First-principles data

compound & system & functional & remark & result \\
\hline
clean Si(001)-2×1, strained by +1.5% in its plane & reaction Si2H6(g) → Si2H5* + H* (dissociative adsorption) at the two atoms of one dimer (bare Si and bare Si), 2.44 nm² cell & r²SCAN+rVV10 & - & ΔE_ZPE of the intrinsic activation barrier (adsorbed state → TS) -0.02 eV; zero-point vibrational energy (ZPVE) correction to the TS energy, relative to the separated reactants 0.00 eV; ΔZPE_ads before reaction 0.02 eV; ZPE(product) − ZPE(separated reactants) 0.04 eV \\
clean Si(001)-2×1, with its top layer of Ge & reaction SiH2Cl2(g) → SiHCl2* + H* (dissociative adsorption) at the two atoms of one dimer (bare Ge and bare Ge), 2.36 nm² cell & r²SCAN+rVV10 & - & ΔE_ZPE of the intrinsic activation barrier (adsorbed state → TS) -0.04 eV; zero-point vibrational energy (ZPVE) correction to the TS energy, relative to the separated reactants -0.02 eV; ΔZPE_ads before reaction 0.01 eV; ZPE(product) − ZPE(separated reactants) 0.01 eV \\
hydroxylated low-cristobalite SiO2(101) with 4.9 non-geminal silanols per nm² & etch step (*O)2(*S)SiF + H(g) → (*O)(*S)SiF• + *OH (H• breaking the Si-O back bond, from the O side; S in place of one of the site's O neighbours), A = 1.63 nm² per surface cell & r²SCAN+rVV10 & - & change in zero-point energy from the adsorbed state to the transition state 0.03 eV; ZPE correction to ETS (referenced to separated reactants) 0.05 eV; zero-point energy correction to the pre-reaction adsorption energy 0.03 eV; ZPVE correction to ΔE_rxn (product relative to separated reactants) 0.24 eV \\
(0001) surface of ruthenium carrying 4.0 F per nm² on the terrace & etch step *RuF4 + *F → RuF5(g) (the Ru is an adatom, and takes F from the terrace), A = 1.01 nm² per surface cell & r²SCAN+rVV10 & its electronic state is in doubt & change in activation energy on including zero-point energy, with the barrier taken from the path's initial configuration -0.01 eV \\
β-Si3N4(0001) substrate with reactive-site densities of 6.0 NH2/nm² and 6.0 NH/nm² & reaction N-SiCl3* + NH3 → N-SiCl2(NH2)* + HCl (co-reactant's ligand exchange; following N-H* + SiCl4 → N-SiCl3* + HCl; the grafted Si is bonded to one NH of the surface), lateral cell area of 1.50 nm² & r²SCAN+rVV10 & - & ΔE_ZPE of the intrinsic activation barrier (adsorbed state → TS) -0.14 eV; zero-point vibrational energy (ZPVE) correction to the TS energy, relative to the separated reactants 0.05 eV; ΔZPE_ads before reaction 0.19 eV; ZPE correction to the reaction energy, separated reactants → separated products -0.05 eV \\
zinc-blende ZnS(110), with one H2S for each top Zn, a third of them split into SH and H & etch step *Zn + *SH + HBr(g) → *Zn-Br + H2S(g) (HBr turning SH into H2S), A = 1.22 nm² per surface cell & r²SCAN+rVV10 & the reference surface relaxed to a lower form; the saddle covers only part of the step & zero-point correction to the activation barrier (from an intermediate) 0.01 eV; ZPE correction to ETS (referenced to separated reactants) 0.07 eV \\
hydroxylated monoclinic HfO2(-111), with 2.3 terminal OH and 2.3 bridging OH per nm² & reaction O-Hf(C5H5)(NMe2)2* + O3 → O-Hf(C5H5)(NMe2)(NMeCH2-OOOH)* (oxidant's insertion; following O-H* + HfCp(NMe2)3 → O-Hf(C5H5)(NMe2)2* + HNMe2; the grafted Hf is bonded to two O of the surface), 1.31 nm² cell & r²SCAN+rVV10 & an electron probably moves on adsorption; the surface has already gained unpaired spins & ΔE_ZPE of the intrinsic activation barrier (adsorbed state → TS) -0.13 eV; ΔZPE_ads before reaction 0.02 eV \\
otherwise hydrogen-covered (0001) face of 4H-SiC with bilayer steps & reaction CH3* → CH2* + H* (decomposition of an adsorbed fragment; the group's H moves to a surface C atom that is two bonds from its site) at two neighbouring atoms of a step's edge (C-CH3 and bare C), lateral cell area of 2.62 nm² & r²SCAN+rVV10 & - & change in activation barrier due to zero-point energy -0.16 eV; zero-point vibrational energy (ZPVE) correction to the reaction energy -0.07 eV \\
H-covered GaN(0001), strained by −1.5% in its plane & reaction H* + H* → H2(g) (recombinative desorption) at two neighbouring top atoms (Ga-H and Ga-H), 3/4 ML H, 1.02 nm² supercell & r²SCAN+rVV10 & - & change in activation barrier due to zero-point energy -0.08 eV; zero-point energy correction to the reaction energy to the separated products -0.14 eV \\
(110) surface of tungsten carrying 8.0 F per nm² on the terrace & etch step *WOF3 + *F → WOF4(g) (the W is an adatom, and takes F from the terrace), A = 1.13 nm² per surface cell & r²SCAN+rVV10 & - & change in zero-point energy from initial state to transition state 0.00 eV; zero-point correction to the reaction energy to the separated products 0.00 eV \\
otherwise H-passivated Ge(110) surface & reaction Si4H10(g) → Si2H5* + Si2H5* (dissociative adsorption) at two bonded surface atoms (bare Ge and bare Ge), lateral cell area of 1.36 nm² & r²SCAN+rVV10 & - & ΔE_ZPE of the intrinsic activation barrier (adsorbed state → TS) -0.03 eV; zero-point vibrational energy (ZPVE) correction to the TS energy, relative to the separated reactants -0.04 eV; ΔZPE_ads before reaction -0.01 eV; ZPE(product) − ZPE(separated reactants) 0.03 eV \\